Simulation summary

| compound | case | theory | remark | average ICOHP of the intact P–In back bonds before surface modification (lifted surface P bonded to 2 added H) [eV] | mean ICOHP after surface treatment for the intact phosphorus–indium back bonds of a lifted surface P attached to 2 added H [eV] |
|---|---|---|---|---|---|
| initially bare InP(110), after adsorbing 8.2 HF per nm² | 1.47 nm² cell | r²SCAN+rVV10 | a rebuilt layer, which a real surface needn't reach; from a provisional projection | -5.06 | -5.15 |